Ag4CaSrGe2S8 (space group P222, #16)
functional: HSEsol
remark: doubtful: it includes the strain energy of another functional's geometry
mixing enthalpy with respect to I222 SrAg2GeS4 and I222 CaAg2GeS4: 1.626 meV atom⁻¹